Calculations on CoTi2P (space group P2_1/m, no. 11) with DFT (r2SCAN) yield a unscreened plasma energy of free electrons of 3.38 eV, a least unscreened plasma energy over polarisations of 2.72 eV, a lowest plasmon of 19.09 eV, a sunlight absorbed by an opaque piece of 44 %, a daylight through a 10 nm film of 22 % and a width of hyperbolic range of 0.00 eV.
Calculations on V5Ru6Pt (space group Immm) with DFT (r2SCAN) yield a unscreened plasma energy of free electrons of 2.73 eV, a least unscreened plasma energy over polarisations of 2.24 eV, a lowest plasmon of 11.00 eV, a sunlight absorbed by an opaque piece of 34 %, a daylight through a 10 nm film of 8 % and a width of hyperbolic range of 0.00 eV.
With DFT (r2SCAN), we obtain for In2Pd3 (space group P6_3/mmc, no. 194) a unscreened plasma energy of free electrons of 3.38 eV, a least unscreened plasma energy over polarisations of 3.04 eV, a lowest plasmon of 10.49 eV, a plasmonic quality −ε1/ε2 at 633 nm of 0.58, a sunlight absorbed by an opaque piece of 34 % and a daylight through a 10 nm film of 24 %.
With DFT (r2SCAN), we obtain for La2B3Cl (space group P-6m2, no. 187) a unscreened plasma energy of free electrons of 1.71 eV, a lowest plasmon of 12.41 eV, a sunlight absorbed by an opaque piece of 57 %, a daylight through a 10 nm film of 38 %, a width of hyperbolic range of 0.00 eV and a mean interband ε2 from 800 to 2500 nm of 18.
Calculations on PtPdLa2Ge4 (space group Amm2, no. 38) with DFT (r2SCAN) yield a unscreened plasma energy of free electrons of 4.17 eV, a least unscreened plasma energy over polarisations of 2.84 eV, a lowest plasmon of 13.21 eV, a sunlight absorbed by an opaque piece of 44 %, a daylight through a 10 nm film of 29 % and a width of hyperbolic range of 0.00 eV.
With DFT (r2SCAN), we obtain for AlZn2Au3 (space group Cmmm, no. 65) a unscreened plasma energy of free electrons of 8.53 eV, a least unscreened plasma energy over polarisations of 8.38 eV, a lowest plasmon of 15.31 eV, a plasmonic quality −ε1/ε2 at 633 nm of 0.75, a sunlight absorbed by an opaque piece of 22 % and a daylight through a 10 nm film of 17 %.
With DFT (r2SCAN), we obtain for Au5Cu (space group P4/mmm, no. 123) a unscreened plasma energy of free electrons of 8.80 eV, a least unscreened plasma energy over polarisations of 8.52 eV, a plasmonic quality −ε1/ε2 at 633 nm of 2.0, a sunlight absorbed by an opaque piece of 21 %, a daylight through a 10 nm film of 50 % and a width of hyperbolic range of 0.00 eV.
Calculations on Y3Pd2CuAl3 (space group P-62m) with DFT (r2SCAN) yield a unscreened plasma energy of free electrons of 4.02 eV, a least unscreened plasma energy over polarisations of 3.62 eV, a lowest plasmon of 13.70 eV, a plasmonic quality −ε1/ε2 at 633 nm of 0.15, a sunlight absorbed by an opaque piece of 41 % and a daylight through a 10 nm film of 26 %.
With DFT (r2SCAN), we obtain for Ru2PrP2 (space group I4/mmm, no. 139) a unscreened plasma energy of free electrons of 4.79 eV, a least unscreened plasma energy over polarisations of 4.09 eV, a lowest plasmon of 18.97 eV, a sunlight absorbed by an opaque piece of 50 %, a daylight through a 10 nm film of 32 % and a width of hyperbolic range of 0.00 eV.
Calculations on Ga2NiMgLa (space group Imm2, no. 44) with DFT (r2SCAN) yield a unscreened plasma energy of free electrons of 4.29 eV, a lowest plasmon of 13.03 eV, a plasmonic quality −ε1/ε2 at 633 nm of 0.06, a sunlight absorbed by an opaque piece of 41 %, a daylight through a 10 nm film of 26 % and a width of hyperbolic range of 0.00 eV.
With DFT (r2SCAN), we obtain for Sn2RuCa2 (space group C2/m, no. 12) a unscreened plasma energy of free electrons of 2.38 eV, a least unscreened plasma energy over polarisations of 1.75 eV, a lowest plasmon of 13.44 eV, a sunlight absorbed by an opaque piece of 51 %, a daylight through a 10 nm film of 33 % and a width of hyperbolic range of 0.00 eV.
With r2SCAN+rVV10, we obtain for Ba2Ag3SnSb4 (space group P-4m2) a unscreened plasma energy of free electrons of 4.36 eV, a least unscreened plasma energy over polarisations of 0.75 eV, a lowest plasmon of 11.02 eV, a sunlight absorbed by an opaque piece of 48 %, a daylight through a 10 nm film of 27 % and a width of hyperbolic range of 0.63 eV.
Calculations on AgPd4Sr2Ge3 (space group P-4m2, no. 115) with DFT (r2SCAN) yield a unscreened plasma energy of free electrons of 4.71 eV, a least unscreened plasma energy over polarisations of 3.57 eV, a lowest plasmon of 12.50 eV, a plasmonic quality −ε1/ε2 at 633 nm of 0.82, a sunlight absorbed by an opaque piece of 36 % and a daylight through a 10 nm film of 45 %.
Calculations on Rh3Ti (space group Pm-3m, no. 221) with DFT (r2SCAN) yield a unscreened plasma energy of free electrons of 6.19 eV, a lowest plasmon of 9.71 eV, a plasmonic quality −ε1/ε2 at 633 nm of 0.04, a sunlight absorbed by an opaque piece of 33 %, a daylight through a 10 nm film of 9 % and a mean interband ε2 from 800 to 2500 nm of 43.
Calculations on AgS4 (space group C2/m, no. 12) with r2SCAN+rVV10 yield a unscreened plasma energy of free electrons of 2.43 eV, a least unscreened plasma energy over polarisations of 0.57 eV, a lowest plasmon of 19.90 eV, an interband onset of 1.35 eV, a sunlight absorbed by an opaque piece of 69 % and a daylight through a 10 nm film of 63 %.
With DFT (r2SCAN), we obtain for GaZnCo (space group Pmmm, no. 47) a unscreened plasma energy of free electrons of 1.84 eV, a least unscreened plasma energy over polarisations of 1.77 eV, a lowest plasmon of 14.35 eV, a plasmonic quality −ε1/ε2 at 633 nm of 0.14, a sunlight absorbed by an opaque piece of 43 % and a daylight through a 10 nm film of 35 %.
With DFT (r2SCAN), we obtain for Cu2Ni3Ge (space group Cmmm, no. 65) a unscreened plasma energy of free electrons of 5.03 eV, a least unscreened plasma energy over polarisations of 3.82 eV, a lowest plasmon of 16.93 eV, a plasmonic quality −ε1/ε2 at 633 nm of 0.40, a sunlight absorbed by an opaque piece of 36 % and a daylight through a 10 nm film of 25 %.
With r2SCAN+rVV10, we obtain for InCaSb (space group I4/mmm, no. 139) a unscreened plasma energy of free electrons of 3.60 eV, a least unscreened plasma energy over polarisations of 2.94 eV, a lowest plasmon of 12.47 eV, a plasmonic quality −ε1/ε2 at 633 nm of 0.31, a sunlight absorbed by an opaque piece of 42 % and a daylight through a 10 nm film of 26 %.
Calculations on Sn3Pu (space group Pm-3m, no. 221) with DFT (r2SCAN) yield a unscreened plasma energy of free electrons of 3.79 eV, a lowest plasmon of 14.01 eV, a plasmonic quality −ε1/ε2 at 633 nm of 0.52, a sunlight absorbed by an opaque piece of 30 %, a daylight through a 10 nm film of 15 % and a mean interband ε2 from 800 to 2500 nm of 68.
Calculations on Sc4MgAgAl2 (space group R-3m) with DFT (r2SCAN) yield a unscreened plasma energy of free electrons of 2.72 eV, a lowest plasmon of 13.00 eV, a plasmonic quality −ε1/ε2 at 633 nm of 0.08, a sunlight absorbed by an opaque piece of 45 %, a daylight through a 10 nm film of 26 % and a width of hyperbolic range of 0.00 eV.
With DFT (r2SCAN), we obtain for In3Pd2La (space group P6/mmm, no. 191) a unscreened plasma energy of free electrons of 5.58 eV, a least unscreened plasma energy over polarisations of 5.18 eV, a lowest plasmon of 11.56 eV, a plasmonic quality −ε1/ε2 at 633 nm of 0.61, a sunlight absorbed by an opaque piece of 41 % and a daylight through a 10 nm film of 40 %.
With DFT (r2SCAN), we obtain for NbCaGe (space group P4/nmm, no. 129) a unscreened plasma energy of free electrons of 3.42 eV, a least unscreened plasma energy over polarisations of 0.98 eV, a lowest plasmon of 15.66 eV, a sunlight absorbed by an opaque piece of 52 %, a daylight through a 10 nm film of 24 % and a width of hyperbolic range of 0.58 eV.
With DFT (r2SCAN), we obtain for Al3ZnPd (space group Cmce, no. 64) a unscreened plasma energy of free electrons of 5.34 eV, a least unscreened plasma energy over polarisations of 4.62 eV, a lowest plasmon of 16.20 eV, a plasmonic quality −ε1/ε2 at 633 nm of 0.40, a sunlight absorbed by an opaque piece of 27 % and a daylight through a 10 nm film of 10 %.
With DFT (r2SCAN), we obtain for Cu4Ti3Si2 (space group P-62m, no. 189) a unscreened plasma energy of free electrons of 1.99 eV, a least unscreened plasma energy over polarisations of 1.91 eV, a lowest plasmon of 16.69 eV, a plasmonic quality −ε1/ε2 at 633 nm of 0.02, a sunlight absorbed by an opaque piece of 44 % and a daylight through a 10 nm film of 21 %.
Calculations on V3WCr (space group C2/m) with DFT (r2SCAN) yield a unscreened plasma energy of free electrons of 6.20 eV, a least unscreened plasma energy over polarisations of 5.43 eV, a lowest plasmon of 11.74 eV, a sunlight absorbed by an opaque piece of 36 %, a daylight through a 10 nm film of 16 % and a width of hyperbolic range of 0.00 eV.
With DFT (r2SCAN), we obtain for Zn3Pt4MgSr2 (space group P-4m2, no. 115) a unscreened plasma energy of free electrons of 4.06 eV, a least unscreened plasma energy over polarisations of 3.62 eV, a plasmonic quality −ε1/ε2 at 633 nm of 0.35, a sunlight absorbed by an opaque piece of 38 %, a daylight through a 10 nm film of 30 % and a width of hyperbolic range of 0.00 eV.
Calculations on Rh5Sc4Y (space group P4/mmm, no. 123) with DFT (r2SCAN) yield a unscreened plasma energy of free electrons of 4.54 eV, a least unscreened plasma energy over polarisations of 4.45 eV, a lowest plasmon of 10.97 eV, a plasmonic quality −ε1/ε2 at 633 nm of 0.42, a sunlight absorbed by an opaque piece of 41 % and a daylight through a 10 nm film of 44 %.
With DFT (r2SCAN), we obtain for Zn4AuCu5 (space group P4/mmm, no. 123) a unscreened plasma energy of free electrons of 8.56 eV, a least unscreened plasma energy over polarisations of 7.94 eV, a lowest plasmon of 12.67 eV, a plasmonic quality −ε1/ε2 at 633 nm of 4.7, a sunlight absorbed by an opaque piece of 18 % and a daylight through a 10 nm film of 53 %.
With DFT (r2SCAN), we obtain for Sn4NiY2 (space group Amm2, no. 38) a unscreened plasma energy of free electrons of 3.98 eV, a least unscreened plasma energy over polarisations of 2.95 eV, a lowest plasmon of 13.97 eV, a sunlight absorbed by an opaque piece of 44 %, a daylight through a 10 nm film of 22 % and a width of hyperbolic range of 0.00 eV.
Calculations on PdY2Ca (space group P4/mmm, no. 123) with DFT (r2SCAN) yield a unscreened plasma energy of free electrons of 3.94 eV, a least unscreened plasma energy over polarisations of 3.68 eV, a lowest plasmon of 6.05 eV, a plasmonic quality −ε1/ε2 at 633 nm of 0.57, a sunlight absorbed by an opaque piece of 40 % and a daylight through a 10 nm film of 42 %.
With DFT (r2SCAN), we obtain for ZnCo2Ta2 (space group P4/mbm, no. 127) a unscreened plasma energy of free electrons of 2.92 eV, a least unscreened plasma energy over polarisations of 2.53 eV, a lowest plasmon of 18.32 eV, a sunlight absorbed by an opaque piece of 44 %, a daylight through a 10 nm film of 18 % and a width of hyperbolic range of 0.00 eV.
Calculations on Al3RhLa2 (space group P6_3/mmc, no. 194) with DFT (r2SCAN) yield a unscreened plasma energy of free electrons of 3.02 eV, a least unscreened plasma energy over polarisations of 2.88 eV, a lowest plasmon of 13.34 eV, a sunlight absorbed by an opaque piece of 42 %, a daylight through a 10 nm film of 18 % and a width of hyperbolic range of 0.00 eV.